First-principles data

PBEsol+DMFT gives V<sub>2</sub>CN [Amm2] (at the lattice parameters of Ta<sub>2</sub>CN) a highest long-lived on-site d-electron moment in the paramagnetic (PM) phase of 0.222 μ_B, a largest instantaneous d-electron local moment of 1.787 μ_B and a mass enhancement factor of 1.304.
PBEsol+DMFT gives antiperovskite Mn<sub>4</sub>N a highest long-lived on-site d-electron moment in the paramagnetic (PM) phase of 3.862 μ_B and a largest instantaneous d-electron local moment of 3.954 μ_B.
PBEsol+DMFT gives LaTi<sub>2</sub>Ir<sub>3</sub> [P4/mmm] a highest long-lived on-site d-electron moment in the paramagnetic (PM) phase of 0.000 μ_B, a largest instantaneous d-electron local moment of 1.539 μ_B and a mass enhancement factor of 1.035.
PBEsol+DMFT predicts that ZrMoS<sub>4</sub> [Pm] has a highest long-lived on-site d-electron moment in the paramagnetic (PM) phase of 0.323 μ_B, a largest instantaneous d-electron local moment of 1.774 μ_B and a mass enhancement factor of 1.139.
PBEsol+DMFT gives Ba<sub>2</sub>NiCuAs<sub>2</sub> [P-6m2] (at the lattice parameters of Ba<sub>2</sub>NiAuAs<sub>2</sub>) a highest long-lived on-site d-electron moment in the paramagnetic (PM) phase of 0.462 μ_B, a largest instantaneous d-electron local moment of 0.987 μ_B and a mass enhancement factor of 2.309.
PBEsol+DMFT predicts that ZrNb<sub>2</sub>W [P4/mmm] has a highest long-lived on-site d-electron moment in the paramagnetic (PM) phase of 0.119 μ_B, a largest instantaneous d-electron local moment of 1.738 μ_B and a mass enhancement factor of 1.063.
PBEsol+DMFT gives SrPd4O8 [R-3m] a highest long-lived on-site d-electron moment in the paramagnetic (PM) phase of 1.527 μ_B and a largest instantaneous d-electron local moment of 1.648 μ_B.
PBEsol+DMFT gives TaNbWSi<sub>6</sub> [Fmm2] a highest long-lived on-site d-electron moment in the paramagnetic (PM) phase of 0.018 μ_B, a largest instantaneous d-electron local moment of 1.710 μ_B and a mass enhancement factor of 1.025.
PBEsol+DMFT predicts that YNiAs [P63mc] (on the lattice of YPdAs) has a highest long-lived on-site d-electron moment in the paramagnetic (PM) phase of 0.042 μ_B, a largest instantaneous d-electron local moment of 0.963 μ_B and a mass enhancement factor of 1.120.
PBEsol+DMFT gives Ti<sub>2</sub>O [P4<sub>2</sub>/mnm] (at the lattice parameters of Zr<sub>2</sub>O) a highest long-lived on-site d-electron moment in the paramagnetic (PM) phase of 0.293 μ_B, a largest instantaneous d-electron local moment of 1.641 μ_B and a mass enhancement factor of 1.442.
PBEsol+DMFT predicts that TiS [Cmcm] has a highest long-lived on-site d-electron moment in the paramagnetic (PM) phase of 0.208 μ_B, a largest instantaneous d-electron local moment of 1.622 μ_B and a mass enhancement factor of 1.290.
PBEsol+DMFT gives V<sub>2</sub>W<sub>3</sub>CN<sub>4</sub> [P3m1] a highest long-lived on-site d-electron moment in the paramagnetic (PM) phase of 0.108 μ_B, a largest instantaneous d-electron local moment of 1.695 μ_B and a mass enhancement factor of 1.098.
PBEsol+DMFT predicts that MnP-type VS ([001]–[100] shear strain: +1.5%) has a highest long-lived on-site d-electron moment in the paramagnetic (PM) phase of 0.394 μ_B, a largest instantaneous d-electron local moment of 1.881 μ_B and a mass enhancement factor of 1.470.
PBEsol+DMFT predicts that Mg3Ti2Ru [P4/mmm] (on the lattice of Mg3Sc2Ru) has a highest long-lived on-site d-electron moment in the paramagnetic (PM) phase of 0.354 μ_B, a largest instantaneous d-electron local moment of 1.702 μ_B and a mass enhancement factor of 1.278.
PBEsol+DMFT gives Nb<sub>4</sub>GeSn<sub>3</sub> [P-43m] a highest long-lived on-site d-electron moment in the paramagnetic (PM) phase of 0.452 μ_B, a largest instantaneous d-electron local moment of 1.852 μ_B and a mass enhancement factor of 1.327.
PBEsol+DMFT gives CrGaNbVO8 [Cm] a highest long-lived on-site d-electron moment in the paramagnetic (PM) phase of 2.913 μ_B and a largest instantaneous d-electron local moment of 3.062 μ_B.
PBEsol+DMFT gives W<sub>2</sub>IrNi [P4/mmm] a highest long-lived on-site d-electron moment in the paramagnetic (PM) phase of 0.084 μ_B, a largest instantaneous d-electron local moment of 1.070 μ_B and a mass enhancement factor of 1.106.
PBEsol+DMFT predicts that Lu2PdAg [P4/mmm] has a highest long-lived on-site d-electron moment in the paramagnetic (PM) phase of 0.000 μ_B, a largest instantaneous d-electron local moment of 0.772 μ_B and a mass enhancement factor of 1.004.
PBEsol+DMFT gives MoGeO<sub>2</sub> [R-3m] (-3% strain along [11-20], no Poisson relaxation) a highest long-lived on-site d-electron moment in the paramagnetic (PM) phase of 0.118 μ_B, a largest instantaneous d-electron local moment of 1.623 μ_B and a mass enhancement factor of 1.109.
PBEsol+DMFT predicts that IrRu<sub>3</sub> [Cmmm] has a highest long-lived on-site d-electron moment in the paramagnetic (PM) phase of 0.121 μ_B, a largest instantaneous d-electron local moment of 1.589 μ_B and a mass enhancement factor of 1.173.
PBEsol+DMFT gives TiZn<sub>5</sub>Sb [P4/mmm] a highest long-lived on-site d-electron moment in the paramagnetic (PM) phase of 0.498 μ_B, a largest instantaneous d-electron local moment of 1.840 μ_B and a mass enhancement factor of 1.292.
PBEsol+DMFT gives Ba<sub>2</sub>NiLi [R3m] a highest long-lived on-site d-electron moment in the paramagnetic (PM) phase of 0.049 μ_B, a largest instantaneous d-electron local moment of 0.844 μ_B and a mass enhancement factor of 1.065.
PBEsol+DMFT predicts that Ti3Ni [P4/mmm] has a highest long-lived on-site d-electron moment in the paramagnetic (PM) phase of 0.166 μ_B, a largest instantaneous d-electron local moment of 1.671 μ_B and a mass enhancement factor of 1.226.
PBEsol+DMFT gives L12-ordered NiPt<sub>3</sub> a highest long-lived on-site d-electron moment in the paramagnetic (PM) phase of 0.499 μ_B, a largest instantaneous d-electron local moment of 1.075 μ_B and a mass enhancement factor of 1.768.
PBEsol+DMFT gives Co<sub>5</sub>SbTe<sub>2</sub> [I4/mmm] a highest long-lived on-site d-electron moment in the paramagnetic (PM) phase of 0.843 μ_B, a largest instantaneous d-electron local moment of 1.538 μ_B and a mass enhancement factor of 2.150.
PBEsol+DMFT gives stannite Cu<sub>2</sub>MnSnS<sub>4</sub> [I-42m] ((110) in-plane biaxial strain of +1.5%) a highest long-lived on-site d-electron moment in the paramagnetic (PM) phase of 4.481 μ_B and a largest instantaneous d-electron local moment of 4.527 μ_B.
PBEsol+DMFT predicts that Cd<sub>3</sub>Cu<sub>3</sub>S<sub>2</sub>Se<sub>4</sub> [P-3m1] has a highest long-lived on-site d-electron moment in the paramagnetic (PM) phase of 0.028 μ_B, a largest instantaneous d-electron local moment of 0.500 μ_B and a mass enhancement factor of 1.011.
PBEsol+DMFT predicts that VMoSi<sub>4</sub> [C2/m] has a highest long-lived on-site d-electron moment in the paramagnetic (PM) phase of 0.174 μ_B, a largest instantaneous d-electron local moment of 1.817 μ_B and a mass enhancement factor of 1.164.
PBEsol+DMFT gives RhCu [R-3m] a highest long-lived on-site d-electron moment in the paramagnetic (PM) phase of 0.186 μ_B, a largest instantaneous d-electron local moment of 1.252 μ_B and a mass enhancement factor of 1.232.
PBEsol+DMFT gives TiSi<sub>2</sub>C<sub>3</sub> [P6<sub>3</sub>mc] (ε_[0001] = +2%, uniaxial) a highest long-lived on-site d-electron moment in the paramagnetic (PM) phase of 0.015 μ_B and a largest instantaneous d-electron local moment of 1.463 μ_B.
PBEsol+DMFT predicts that perovskite SrFeO<sub>3</sub> (+4.5% strain along [001], no Poisson relaxation) has a highest long-lived on-site d-electron moment in the paramagnetic (PM) phase of 3.761 μ_B and a largest instantaneous d-electron local moment of 3.921 μ_B.
PBEsol+DMFT gives alpha-Ti [P63/mmc] a highest long-lived on-site d-electron moment in the paramagnetic (PM) phase of 0.138 μ_B, a largest instantaneous d-electron local moment of 1.679 μ_B and a mass enhancement factor of 1.212.